Simulation summary

[vdW-DF-cx] L12 Ni3Fe [No. 221], (111) surface plane, thickness t = 6.1 Å: density of states within about 0.2 eV of the Fermi level = 0.962 states/eV per atom, spin polarisation near the Fermi level = -68.39 %, largest spin moment on one atom = 2.959 μB